Calculated properties

r2SCAN predicts that Ca₄CuIn₁₂ [Im3̄m, no. 229] has an unscreened free-electron (Drude) plasma energy of 5.28 eV, a lowest bulk plasmon energy of 11.52 eV, a −ε1/ε2 at 633 nm of 1.4, a solar absorptance at zero transmittance of 20 %, a VLT (10 nm film) of 23 % and an average interband ε₂ between 800 and 2500 nm of 64. r2SCAN predicts that Y₂PtSi₃ [P6/mmm, no. 191] has an unscreened free-electron (Drude) plasma energy of 3.37 eV, a lowest of the three principal unscreened plasma energies of 3.24 eV, a lowest bulk plasmon energy of 15.54 eV, a solar absorptance at zero transmittance of 51 %, a VLT (10 nm film) of 22 % and a bandwidth of hyperbolic dispersion of 0.00 eV. r2SCAN gives MgRh2Bi [I4/mmm] an unscreened free-electron (Drude) plasma energy of 4.62 eV, a lowest of the three principal unscreened plasma energies of 3.01 eV, a lowest bulk plasmon energy of 6.06 eV, a −ε1/ε2 at 633 nm of 0.07, a solar absorptance at zero transmittance of 43 % and a VLT (10 nm film) of 24 %. r2SCAN gives Rh₂IrPt [P4/mmm, no. 123] an unscreened free-electron (Drude) plasma energy of 7.75 eV, a lowest of the three principal unscreened plasma energies of 6.77 eV, a −ε1/ε2 at 633 nm of 1.0, a solar absorptance at zero transmittance of 17 %, a VLT (10 nm film) of 11 % and a bandwidth of hyperbolic dispersion of 0.00 eV. r2SCAN gives CaPt [P6₃/mmc, no. 194] an unscreened free-electron (Drude) plasma energy of 4.60 eV, a lowest of the three principal unscreened plasma energies of 3.01 eV, a lowest bulk plasmon energy of 8.35 eV, a solar absorptance at zero transmittance of 54 %, a VLT (10 nm film) of 62 % and a bandwidth of hyperbolic dispersion of 0.03 eV. r2SCAN gives Ba2SrPd2 [Immm] an unscreened free-electron (Drude) plasma energy of 2.57 eV, a lowest of the three principal unscreened plasma energies of 2.19 eV, a lowest bulk plasmon energy of 5.45 eV, a −ε1/ε2 at 633 nm of 0.03, a solar absorptance at zero transmittance of 52 % and a VLT (10 nm film) of 42 %. r2SCAN gives TaNiAu [Imm2, no. 44] an unscreened free-electron (Drude) plasma energy of 4.47 eV, a lowest of the three principal unscreened plasma energies of 3.15 eV, a lowest bulk plasmon energy of 14.06 eV, a solar absorptance at zero transmittance of 47 %, a VLT (10 nm film) of 19 % and a bandwidth of hyperbolic dispersion of 0.00 eV. r2SCAN predicts that SrMg₂AuZn [I4mm, no. 107] has an unscreened free-electron (Drude) plasma energy of 5.93 eV, a lowest of the three principal unscreened plasma energies of 5.85 eV, a lowest bulk plasmon energy of 9.38 eV, a −ε1/ε2 at 633 nm of 1.3, a solar absorptance at zero transmittance of 24 % and a VLT (10 nm film) of 35 %. r2SCAN gives ScRhIrSn [I4̄m2, no. 119] an unscreened free-electron (Drude) plasma energy of 5.06 eV, a lowest of the three principal unscreened plasma energies of 2.38 eV, a lowest bulk plasmon energy of 14.05 eV, a solar absorptance at zero transmittance of 45 %, a VLT (10 nm film) of 25 % and a bandwidth of hyperbolic dispersion of 0.87 eV. r2SCAN+rVV10 gives Y₆P₂Te₃Se [C2/m, no. 12] an unscreened free-electron (Drude) plasma energy of 2.76 eV, a lowest of the three principal unscreened plasma energies of 1.98 eV, a lowest bulk plasmon energy of 16.34 eV, a solar absorptance at zero transmittance of 57 %, a VLT (10 nm film) of 58 % and a bandwidth of hyperbolic dispersion of 0.65 eV. r2SCAN predicts that SrPdPt₂Ga₄ [R3̄m, no. 166] has an unscreened free-electron (Drude) plasma energy of 5.09 eV, a lowest of the three principal unscreened plasma energies of 2.39 eV, a lowest bulk plasmon energy of 13.65 eV, a −ε1/ε2 at 633 nm of 0.56, a solar absorptance at zero transmittance of 36 % and a VLT (10 nm film) of 37 %. r2SCAN gives Ca₂Ag₂Sn [P4/mbm, no. 127] an unscreened free-electron (Drude) plasma energy of 4.36 eV, a lowest of the three principal unscreened plasma energies of 3.16 eV, a lowest bulk plasmon energy of 11.11 eV, a −ε1/ε2 at 633 nm of 0.43, a solar absorptance at zero transmittance of 34 % and a VLT (10 nm film) of 31 %. r2SCAN predicts that CaPt₂ [P6₃/mmc, no. 194] has an unscreened free-electron (Drude) plasma energy of 3.10 eV, a lowest of the three principal unscreened plasma energies of 2.57 eV, a −ε1/ε2 at 633 nm of 0.28, a solar absorptance at zero transmittance of 41 %, a VLT (10 nm film) of 27 % and a bandwidth of hyperbolic dispersion of 0.00 eV. r2SCAN predicts that VRhIr [Cmcm, no. 63] has an unscreened free-electron (Drude) plasma energy of 4.74 eV, a lowest of the three principal unscreened plasma energies of 4.31 eV, a −ε1/ε2 at 633 nm of 0.02, a solar absorptance at zero transmittance of 30 %, a VLT (10 nm film) of 7 % and a bandwidth of hyperbolic dispersion of 0.00 eV. r2SCAN gives La₃Zn₂Si₂ [C2/m, no. 12] an unscreened free-electron (Drude) plasma energy of 3.02 eV, a lowest of the three principal unscreened plasma energies of 2.67 eV, a lowest bulk plasmon energy of 12.86 eV, a solar absorptance at zero transmittance of 47 %, a VLT (10 nm film) of 25 % and a bandwidth of hyperbolic dispersion of 0.00 eV. r2SCAN predicts that Cs₂ScU₃O₁₂ [R3̄m, no. 166] has an unscreened free-electron (Drude) plasma energy of 1.11 eV, a lowest of the three principal unscreened plasma energies of 0.86 eV, a lowest bulk plasmon energy of 0.90 eV, a transparency bandwidth above the plasmon resonance of 2.32 eV, a solar absorptance at zero transmittance of 86 % and a VLT (10 nm film) of 92 %. r2SCAN predicts that Ca₃Mg₂In [Cmmm, no. 65] has an unscreened free-electron (Drude) plasma energy of 5.11 eV, a lowest of the three principal unscreened plasma energies of 4.79 eV, a lowest bulk plasmon energy of 9.72 eV, a −ε1/ε2 at 633 nm of 0.36, a solar absorptance at zero transmittance of 34 % and a VLT (10 nm film) of 32 %. r2SCAN gives MgWB₄ [P6/mmm, no. 191] an unscreened free-electron (Drude) plasma energy of 5.18 eV, a lowest of the three principal unscreened plasma energies of 3.32 eV, a −ε1/ε2 at 633 nm of 0.32, a solar absorptance at zero transmittance of 42 %, a VLT (10 nm film) of 35 % and a bandwidth of hyperbolic dispersion of 0.00 eV. r2SCAN predicts that CaRh₃Ge₆ [Cmcm, no. 63] has an unscreened free-electron (Drude) plasma energy of 3.23 eV, a lowest of the three principal unscreened plasma energies of 1.73 eV, a lowest bulk plasmon energy of 17.57 eV, a solar absorptance at zero transmittance of 47 %, a VLT (10 nm film) of 26 % and a bandwidth of hyperbolic dispersion of 0.00 eV. r2SCAN predicts that La6InSn [P4/mmm] has an unscreened free-electron (Drude) plasma energy of 3.46 eV, a lowest bulk plasmon energy of 9.69 eV, a −ε1/ε2 at 633 nm of 0.46, a solar absorptance at zero transmittance of 36 %, a VLT (10 nm film) of 24 % and a bandwidth of hyperbolic dispersion of 0.00 eV. r2SCAN predicts that ScRhPt₆ [P4/mmm, no. 123] has an unscreened free-electron (Drude) plasma energy of 5.03 eV, a lowest of the three principal unscreened plasma energies of 4.81 eV, a −ε1/ε2 at 633 nm of 0.03, a solar absorptance at zero transmittance of 32 %, a VLT (10 nm film) of 13 % and a bandwidth of hyperbolic dispersion of 0.00 eV. r2SCAN gives Mn₄AuGaC₂ [P6̄m2, no. 187] an unscreened free-electron (Drude) plasma energy of 1.59 eV, a lowest of the three principal unscreened plasma energies of 1.52 eV, a lowest bulk plasmon energy of 12.91 eV, a solar absorptance at zero transmittance of 42 %, a VLT (10 nm film) of 21 % and a bandwidth of hyperbolic dispersion of 0.00 eV. r2SCAN gives Zr3Co2NiAl3 [P-62m] an unscreened free-electron (Drude) plasma energy of 2.71 eV, a lowest of the three principal unscreened plasma energies of 1.90 eV, a lowest bulk plasmon energy of 16.70 eV, a solar absorptance at zero transmittance of 43 %, a VLT (10 nm film) of 16 % and a bandwidth of hyperbolic dispersion of 0.00 eV. r2SCAN gives MgSc₃Hf₂N₆ [C2/m, no. 12] an unscreened free-electron (Drude) plasma energy of 4.17 eV, a lowest of the three principal unscreened plasma energies of 3.55 eV, a lowest bulk plasmon energy of 1.61 eV, an interband absorption edge of 2.61 eV, a transparency bandwidth above the plasmon resonance of 1.00 eV and a solar absorptance at zero transmittance of 59 %.